Calculated properties

- antiparallel PtS2 bilayer undergoing an interlayer translation from the AbC AcB to the AbC BaC registry, biaxially strained by +4%, stacking written from the bottom layer up, anion sites capitalized: optB86b-vdW (remark: not checked against measurements; sensitive to the choice of valence shells) formation energy of a shear domain wall within the FK model 0.987 eV/nm, FK-model line energy of a tensile stacking boundary 1.530 eV/nm, Frenkel–Kontorova width of a tensile-type domain wall 4.70 nm
- slab model of the orthorhombic Pca21 HfO2 (100) surface (free-standing, 6 cation layers), c is the polar axis, O adatoms bound as peroxide, 1 per 25 Å² on each surface: PBEsol on r2SCAN+rVV10 geometries (remark: not checked against measurements) surface energy per unit area (mean of both faces, relative to the crystal and free O2 at 0 K) 1.59 J/m^2, E_form from bulk monoclinic P21/c and free molecular O2 at 0 K 478.3 meV per cation, ΔE_bulk of the parent phase relative to the m-phase (P21/c) 60.0 meV per cation, E_ads per O bound as peroxide (vs. bare film + O2, negative if favorable) -0.065 eV, magnitude of the vacuum potential step across the slab 0.00 eV
- O vacancy in low-density a-InGaZnO4 (density 4.75 g/cm³), model 7 (168 atoms/cell): HSE06 (relaxed in HSE06) + transition-state theory with r2SCAN prefactors (remark: a learned potential made the glass; not checked against measurements) trap-limited defect diffusivity at 100 °C as log10(D in cm²/s), E_F at the CBM, trapping in charge state 0 -32.2, trap-limited defect diffusivity at 200 °C as log10(D in cm²/s), E_F at the CBM, trapping in charge state 0 -26.0, trap-limited defect diffusivity at 300 °C as log10(D in cm²/s), E_F at the CBM, trapping in charge state 0 -21.9, trap-limited defect diffusivity at 400 °C as log10(D in cm²/s), E_F at the CBM, trapping in charge state 0 -19.1
- a-TiO2 with a surface OH coverage of 4.1 per nm², reaction C5H7O2* + H2 → Hacac + H* at a full inhibitor layer of acetylacetone (enol) (bound by Hacac + OH* → C5H7O2* + H2O; 2.0 per nm²), 1.46 nm² surface unit cell: r2SCAN+rVV10 (remark: one patch of a glass that a learned potential made) q_Bader of the reacting Ti atom at the transition state 2.30 e
- the reaction SiI3OCH(CH3)2* → SiI2OCH(CH3)2* + I* on Si-terminated C54-TiSi2(111): optB88-vdW//rev-vdW-DF2 (remark: the same calculation in rev-vdW-DF2 missed its lab check) activation energy (E_a) relative to the adsorbed reactant state 0.25 eV, transition-state energy relative to the gas-phase reactant -0.72 eV
- reaction RuF5* + AlCl2* → RuF4* + AlCl2F* on the Al-terminated RuAl(100) surface: rev-vdW-DF2 (remark: this method puts whole depositions too far uphill) Δ_rE for separately adsorbed species -2.65 eV
- clean molybdenum (110) surface, reaction MoO2Cl2 → MoO2Cl* + Cl* at a full inhibitor layer of thiophene (bound by thiophene → C4H4S*; 2.6 per nm²), less one molecule per cell,, lateral cell area 1.54 nm², under 10 Pa of gas: transition-state theory on optB88-vdW//r2SCAN+rVV10 (remark: not checked against measurements; with estimated vibrations) log10(r_fwd / s⁻¹) per site at 400 °C, reverse reaction neglected 4.2
- bare Ru(0001), surface Ru atom (bonded to 9 Ru, and to S of the adsorbate; level with the adsorbate-free surface's top heavy atom; one of 2 alike) beside reacted SOCl2 (split into OS (on Ru) and 2 × Cl (on Ru)), coverage 0.99 per nm²: RPBE ΔSCF on r2SCAN+rVV10 geometries (remark: other products may be lower) Fermi-referenced Ru 3d5/2 XPS binding energy calibrated to a single measured peak 279.66 eV, ΔBE(Ru 3d5/2) vs. the substrate peak -0.34 eV
- single W atom on Se-deficient freestanding monolayer 1T-HfSe2, one Se atom removed from the top surface: r2SCAN+rVV10 (remark: this method missed its lab check) adsorption energy at the most stable site, relative to the isolated atom (positive = bound) 4.55 eV, ΔE at the most stable site vs. bulk W 3.80 eV, ΔE at the most stable site, relative to an adatom on the defect-free sheet -0.53 eV
- the gas-phase dissociative ionization e⁻ + NbF5(OH2) → NbF5 + H2O⁺ + 2 e⁻: ωB97M-V//ωB97X-D3(BJ) (remark: not checked against measurements) thermochemical threshold at 0 K 13.28 eV
- c-elemental silicon, scandium interstitial defect, total spin moment of 2 μB in the +1 charge state and 3 μB in the 0 charge state: hybrid DFT (HSE06) (remark: the spin is unsure; such values missed their lab check) E(q = +1, R_eq of q = 0) − E(q = +1, R_eq of q = +1) 0.06 eV, electron–phonon coupling strength (Huang–Rhys factor) in charge state +1, from the geometry of charge state 0 2.0, effective phonon energy ħΩ in charge state +1, along the +1/0 configuration coordinate 28 meV, E(q = 0, R_eq of q = +1) − E(q = 0, R_eq of q = 0) 0.05 eV, electron–phonon coupling strength (Huang–Rhys factor) in charge state 0, from the geometry of charge state +1 1.8, effective phonon energy ħΩ in charge state 0, along the +1/0 configuration coordinate 27 meV
- gas-phase dissociation AuMe → Au + CH3: PBE0-D3(BJ)//ωB97X-D3(BJ) (remark: not checked against measurements) 0 K bond dissociation energy 2.57 eV
- [RuO4(OH)]- in aqueous media, distorted trigonal bipyramidal, singlet: ωB97M-V/SMD//B3LYP-D4 with no outer waters smallest Ru–O(oxo) WBI 1.27, highest Ru–oxo Wiberg bond order 1.30, Ru-OH bond order (Wiberg) 0.26
- aqueous [Pt(NO3)(H2O)3]⁺, square planar, singlet, ligand bound by 1 O; ligand, in any protonation state: nitrate: ωB97M-V/SMD//B3LYP-D4 with no outer waters E_HOMO -10.175 eV, lowest virtual orbital energy ε_L (possibly a diffuse state) 0.179 eV, continuum-model energy of solvation -387.1 kJ mol⁻¹, molecular dipole moment referenced to the center of mass 16.91 D
- a-SiO2 with a surface OH coverage of 4.1 per nm², (1,3-cyclohexadiene)(p-cymene)ruthenium adsorbed on a full inhibitor layer of acetic acid (bound by AcOH + OH* → C2H3O2* + H2O; 3.4 per nm²), less one molecule per cell,, 1.45 nm² surface unit cell: HSE06-D3(BJ)//r2SCAN+rVV10 (remark: not checked against measurements; one patch of a glass that a learned potential made; the slab has a lower form) molecular adsorption energy, E(surface + molecule) − E(surface) − E(molecule) -0.99 eV
- HfOsP (P-62m), r2SCAN structure: DFT (r2SCAN) average Fermi velocity 3.39 ×10⁵ m/s